Calculated properties

| compound | case | method | remark | result |
|---|---|---|---|---|
| amorphous In-Ga-Zn oxide (In:Ga:Zn = 2:1:2) | In atom (bonded to 5 O and 1 H; to 5 O without the defect; 2.44 Å from the defect) at interstitial H (charge -1; as H on metal; nearest metals Zn at 1.7 Å, In at 1.8 Å, In at 2.4 Å, In at 3.1 Å and Zn at 3.6 Å) | LAK on r2SCAN geometries | such values missed their lab check, which had only other elements; a learned potential made the glass; usually not the lowest form at this charge | ¹¹⁵In C_Q -144 MHz |
| amorphous indium gallium zinc oxide with an atomic ratio of In:Ga:Zn = 10:1:1 | In atom (bonded to 6 O; 2.61 Å from the defect) at interstitial H (charge +1; as a hydroxyl; nearest metals Zn at 2.4 Å, In at 2.6 Å, Ga at 2.6 Å, In at 2.7 Å and In at 2.8 Å) | r²SCAN | such values missed their lab check, which had only other elements; a learned potential made the glass; the sign means little, as η is near 1 | ¹¹⁵In C_Q -123 MHz; asymmetry parameter of the nuclear quadrupole interaction 0.95 |
| amorphous In-Ga-Zn oxide (In:Ga:Zn = 3:1:1) | In atom (bonded to 5 O; 3.93 Å from the defect) at an O vacancy (charge +2; the missing O was bonded to 2 In and 1 Ga; nearest metals Ga at 1.9 Å, In at 2.2 Å, In at 2.2 Å, In at 3.4 Å and In at 3.8 Å) | LAK on r2SCAN geometries | such values missed their lab check, which had only other elements; a learned potential made the glass; includes a lasting rearrangement of the glass | ¹¹⁵In C_Q -258 MHz |
| a-In-Ga-O (cation ratio In:Ga = 1:1) | In atom (bonded to 5 O at 2.08 to 2.19 Å), defect-free, melt-quenched sample 4 | r2SCAN with semicore states | such values missed their lab check, which had only other elements; a learned potential made the glass | ¹¹⁵In C_Q 156 MHz |
| a-In-Zn-O (cation ratio In:Zn = 1:1) | In atom (bonded to 4 O at 2.04 to 2.21 Å), defect-free, melt-quenched sample 1 | r2SCAN with semicore states | such values missed their lab check, which had only other elements; a learned potential made the glass | ¹¹⁵In C_Q -333 MHz |
| InGaZnO4 quenched into the amorphous state at 3 K ps⁻¹ | In atom (bonded to 4 O; 2.66 Å from the defect) at interstitial H (charge +1; as a hydroxyl; nearest metals Zn at 2.4 Å, Zn at 2.5 Å, In at 2.7 Å, Ga at 2.7 Å and Zn at 2.8 Å) | r²SCAN | such values missed their lab check, which had only other elements; a learned potential made the glass; includes a lasting rearrangement of the glass | ¹¹⁵In C_Q -296 MHz; asymmetry parameter of the nuclear quadrupole interaction 0.75 |
| amorphous In-Ga oxide (In:Ga = 3:1) | In atom (bonded to 5 O; to 6 O without the defect; 2.68 Å from the defect) at an O vacancy holding one H (charge +1; as H on metal; the missing O was bonded to 2 In and 2 Ga; nearest metals Ga at 2.0 Å, In at 2.1 Å, Ga at 2.3 Å, In at 2.7 Å and Ga at 3.3 Å) | r²SCAN | such values missed their lab check, which had only other elements; a learned potential made the glass | ¹¹⁵In C_Q 264 MHz; asymmetry parameter of the nuclear quadrupole interaction 0.85 |
| amorphous In-Zn oxide (In:Zn = 1:2) | In atom (bonded to 5 O at 2.11 to 2.19 Å), defect-free, quenched sample 1 | r²SCAN | such values missed their lab check, which had only other elements; a learned potential made the glass | ¹¹⁵In C_Q 211 MHz; asymmetry parameter of the nuclear quadrupole interaction 0.49 |
| amorphous indium gallium zinc oxide with an atomic ratio of In:Ga:Zn = 4:2:3 | In atom (bonded to 6 O; to 5 O without the defect; 3.79 Å from the defect) at an O vacancy (charge 0; the missing O was bonded to 1 In, 1 Ga and 1 Zn; nearest metals Ga at 1.5 Å, In at 1.7 Å, Zn at 2.3 Å, In at 3.2 Å and Zn at 3.4 Å) | HSE06 on r2SCAN geometries | such values missed their lab check, which had only other elements; a learned potential made the glass | ¹¹⁵In C_Q 197 MHz |
| amorphous In-Zn oxide (In:Zn = 2:1) | In atom (with a share of the trapped electrons; neighbours O at 2.05, 2.18, 2.19 and 2.30 Å; nearest metal In at 2.83 Å; 2.03 Å from the defect) at an O vacancy (charge 0; the missing O was bonded to 3 In; nearest metals In at 1.6 Å, In at 2.0 Å, In at 2.3 Å, In at 3.6 Å and In at 3.6 Å) | LAK on r2SCAN geometries | such values missed their lab check, which had only other elements; a learned potential made the glass; it may ionize in a larger cell | ¹¹⁵In C_Q -172 MHz; asymmetry parameter of the nuclear quadrupole interaction 0.73 |
| amorphous indium gallium zinc oxide with an atomic ratio of In:Ga:Zn = 2:2:1 | In atom (bonded to 6 O at 2.12 to 2.33 Å), defect-free, melt-quenched sample 2 | LAK on r2SCAN geometries | such values missed their lab check, which had only other elements; a learned potential made the glass; the sign means little, as η is near 1 | ¹¹⁵In C_Q -133 MHz |
| amorphous In-Ga-Zn oxide (In:Ga:Zn = 5:1:3) | In atom (bonded to 5 O at 2.05 to 2.27 Å), defect-free, quenched sample 1 | HSE06 on r2SCAN geometries | such values missed their lab check, which had only other elements; a learned potential made the glass | ¹¹⁵In C_Q -350 MHz |
| amorphous indium gallium zinc oxide with an atomic ratio of In:Ga:Zn = 3:1:2 | In atom (bonded to 6 O; 3.02 Å from the defect) at interstitial H (charge -1; as a hydroxyl; nearest metals Zn at 2.3 Å, Ga at 2.4 Å, Zn at 2.7 Å, In at 2.8 Å and Ga at 2.8 Å) | HSE06 on r2SCAN geometries | such values missed their lab check, which had only other elements; a learned potential made the glass; it may ionize in a larger cell; metals trap two of the electrons, and in HSE06 such forms are almost never as stable as charge +1; includes a lasting rearrangement of the glass | ¹¹⁵In C_Q -279 MHz |
| a-In-Zn-O (cation ratio In:Zn = 5:1) | In atom (bonded to 5 O; 2.51 Å from the defect) at interstitial H (charge +1; as a hydroxyl; nearest metals In at 2.4 Å, In at 2.5 Å, In at 2.6 Å, In at 2.8 Å and In at 3.3 Å) | r²SCAN | such values missed their lab check, which had only other elements; a learned potential made the glass | ¹¹⁵In C_Q 137 MHz; asymmetry parameter of the nuclear quadrupole interaction 0.82 |
| amorphous In-Ga-Zn oxide (In:Ga:Zn = 4:1:1) | In atom (neighbours O at 2.08, 2.11, 2.17, 2.21 and 2.25 Å; nearest metal Zn at 3.15 Å; 2.44 Å from the defect) at an O vacancy (charge +2; the missing O was bonded to 3 In and 1 Zn; nearest metals Zn at 2.1 Å, In at 2.4 Å, In at 2.7 Å, In at 2.8 Å and Ga at 3.2 Å) | HSE06 on r2SCAN geometries | such values missed their lab check, which had only other elements; a learned potential made the glass; includes a lasting rearrangement of the glass | ¹¹⁵In C_Q 326 MHz; asymmetry parameter of the nuclear quadrupole interaction 0.34 |
| amorphous In-Ga-Zn oxide (In:Ga:Zn = 2:1:1) | In atom (with a share of the trapped electrons; neighbours O at 2.16, 2.18, 2.19, 2.23 and 2.65 Å; nearest metal In at 2.83 Å; 5.0 Å from the defect) at interstitial H (charge -1; as a hydroxyl; nearest metals Zn at 2.3 Å, In at 2.6 Å, In at 2.7 Å, In at 3.0 Å and In at 3.0 Å) | LAK on r2SCAN geometries | such values missed their lab check, which had only other elements; a learned potential made the glass; it may ionize in a larger cell; metals trap two of the electrons, and in HSE06 such forms are almost never as stable as charge +1; the sign means little, as η is near 1 | ¹¹⁵In C_Q 223 MHz; asymmetry parameter of the nuclear quadrupole interaction 0.94 |